Computed values

diamond cubic silicon, manganese-gold pair (Mn_i–Au_Si), net spin 4 μB at charge 0 and 5 μB at charge -1; DD-r2SCAN + one-dimensional multiphonon theory with HSE06 coupling (remark: other routes probably dominate; such values missed their lab check badly, and real capture can be far faster); electron-capture cross section of the 0 charge state at 300 K, direct multiphonon process: 1.1e-18 cm²
Al(CH3CH(CH2)CH3)2(CH2CHCH2)(a) → Al(CH3CH(CH2)CH3)(CH2CHCH2)(a) + CH3CH(CH2)CH3(a) on NiAl(100), Al-terminated; harmonic transition-state theory on optB88-vdW//rev-vdW-DF2 (remark: the same calculation in rev-vdW-DF2 missed its lab check on barriers); 200 °C forward rate constant, log10(k/s⁻¹): 7.2; 300 °C forward rate constant, log10(k/s⁻¹): 8.1; 400 °C forward rate constant, log10(k/s⁻¹): 8.7; base-10 logarithm of the per-site reverse rate constant in s⁻¹ at 300 °C and unit coverages: 3.1; common logarithm of the reaction probability per molecule striking the surface from the gas at 300 °C: 0.0